DFT results

1. amorphous multicomponent oxide with In, Ga and Zn cations in a mole ratio of 3:2:1, Ga atom (neighbours O at 1.84, 1.85, 1.89 and 1.97 Å; nearest metal In at 3.15 Å; 7.52 Å from the defect) at an O vacancy (charge +1; the missing O was bonded to 1 In, 1 Ga and 1 Zn; nearest metals Zn at 2.1 Å, In at 2.4 Å, Ga at 2.4 Å, Ga at 2.6 Å and Zn at 3.2 Å): HSE06 on r²SCAN geometries (remark: not checked against measurements; a learned potential made the glass; this method's Ga and In couplings were 30 to 70% too small in two measured radicals; the isotropic part lacks core polarization; this form is never the stable one in HSE06) ⁶⁹Ga Fermi-contact hyperfine constant 61.2 MHz, smallest-magnitude ⁶⁹Ga A-tensor principal value 57.6 MHz, principal ⁶⁹Ga hyperfine coupling constant of intermediate magnitude 57.8 MHz, largest-magnitude principal value of the ⁶⁹Ga hyperfine tensor 68.1 MHz